[HSE06+D3(BJ)] O vacancy near the interface of amorphous Al2O3 on single-layer WSe2, 2.1 Å into the amorphous Al2O3 from interface 2, at a site bonded to 3 Al (remark: one site in one model; one charge is only metastable; this method missed its lab check; includes rebonding): optical (+1 → 0) transition level above the monolayer WSe2 VBM = 1.40 eV, reorganization energy in the final charge state, q = +1 → 0 = 1.80 eV, offset ΔQ of the potential energy minima in the configuration coordinate diagram, +1/0 = 5.7 amu^½ Å